Calculated properties

formula	case	theory	remark	result
neutral N atom interacting with a neutral S atom in vacuum	lowest electronic state found, relative to the separated-atom limit	scalar-relativistic PBE0	not checked against measurements	interaction energy (0.1 Å apart) 8463.1 eV; interaction energy (0.125 Å apart) 5949.8 eV; interaction energy (0.15 Å apart) 4406.9 eV; interaction energy (0.2 Å apart) 2662.1 eV; interaction energy (0.25 Å apart) 1713.8 eV; interaction energy (0.3 Å apart) 1142.2 eV
neutral Ne atom interacting with a neutral P atom in vacuum	lowest electronic state found, relative to the separated-atom limit	scalar-relativistic LDA	not checked against measurements	interaction energy (0.35 Å apart) 991.2 eV; interaction energy (0.4 Å apart) 713.9 eV; interaction energy (0.45 Å apart) 535.3 eV; interaction energy (0.5 Å apart) 416.1 eV; interaction energy (0.6 Å apart) 257.3 eV; interaction energy (0.7 Å apart) 147.5 eV
neutral Ne atom interacting with a neutral As atom in vacuum	lowest electronic state found, relative to the separated-atom limit	scalar-relativistic r2SCAN	not checked against measurements	interaction energy (0.45 Å apart) 908.4 eV; interaction energy (0.5 Å apart) 670.2 eV; interaction energy (0.6 Å apart) 391.7 eV; interaction energy (0.7 Å apart) 238.1 eV; interaction energy (0.8 Å apart) 142.1 eV; interaction energy (0.9 Å apart) 84.70 eV
an isolated pair of neutral Na and Co atoms	lowest electronic state found, relative to the separate atoms	scalar-relativistic MP2	not checked against measurements	interaction energy (0.15 Å apart) 10116.9 eV; interaction energy (0.2 Å apart) 5752.6 eV; interaction energy (0.25 Å apart) 3625.6 eV; interaction energy (0.35 Å apart) 1649.1 eV; interaction energy (0.4 Å apart) 1132.4 eV; interaction energy (0.45 Å apart) 799.5 eV
neutral Mn atom interacting with a neutral Sr atom in vacuum	lowest electronic state found, relative to the separated-atom limit	scalar-relativistic MP2	not checked against measurements	interaction energy (1.6 Å apart) 7.341 eV; interaction energy (2.8 Å apart) 1.262 eV; interaction energy (3 Å apart) 0.553 eV
neutral N atom interacting with a neutral Hg atom in vacuum	lowest electronic state found, relative to the separated-atom limit	scalar-relativistic LDA	not checked against measurements	interaction energy (1.1 Å apart) 36.29 eV; interaction energy (1.2 Å apart) 21.74 eV; interaction energy (1.3 Å apart) 12.71 eV; interaction energy (1.4 Å apart) 7.166 eV; interaction energy (1.5 Å apart) 3.847 eV; interaction energy (1.6 Å apart) 1.934 eV
neutral B atom interacting with a neutral Fe atom in vacuum	lowest electronic state found, relative to the separated-atom limit	scalar-relativistic MP2	not checked against measurements	interaction energy (0.35 Å apart) 755.8 eV; interaction energy (0.4 Å apart) 538.8 eV; interaction energy (0.45 Å apart) 394.6 eV; interaction energy (0.5 Å apart) 291.7 eV; interaction energy (0.6 Å apart) 158.1 eV; interaction energy (0.7 Å apart) 85.73 eV
an isolated pair of neutral Ar and Ti atoms	lowest electronic state found, relative to the separate atoms	scalar-relativistic ωB97M-V	not checked against measurements	interaction energy (0.2 Å apart) 7687.0 eV; interaction energy (0.25 Å apart) 4937.0 eV; interaction energy (0.3 Å apart) 3255.8 eV; interaction energy (0.35 Å apart) 2227.9 eV; interaction energy (0.4 Å apart) 1582.8 eV; interaction energy (0.45 Å apart) 1153.4 eV